DFT results

compound & system & theory & remark & initial-state Sn 3d binding-energy shift from the perfect crystal (mean over 2 atoms 3.2 Å from the defect's centre, the lower in value of 2 sorts there) [eV] & initial-state Sn 3d binding-energy shift from the perfect crystal (mean over 2 atoms 3.2 Å from the defect's centre, the higher in value of 2 sorts there) [eV] & initial-state Sn 3d binding-energy shift from the perfect crystal (one atom 5.9 Å from the defect's centre) [eV] \\
\hline
rutile SnO2 & Ga dopant on a Sn site next to an O-site vacancy (Ga(Sn)–V(O)), charge +1 & r2SCAN & such values missed their lab check, which had only other elements & 0.27 & 0.97 & 0.55 \\